Simulation summary

r²SCAN+rVV10 predicts that GdCBr (space group C2/m) has a states at the Fermi level of 0.28 per eV per atom.

r²SCAN gives the Cr-Fe-Pd compound Cr2FePd8 (space group No. 12) a states at the Fermi level of 0.79 per eV per atom.

r²SCAN gives the Ta-Mn-Fe compound Ta3Mn2Fe (space group No. 123) a states at the Fermi level of 0.57 per eV per atom.

r²SCAN predicts that the hafnium niobium silicide HfNbSi2 (space group No. 26) has a states at the Fermi level of 0.42 per eV per atom.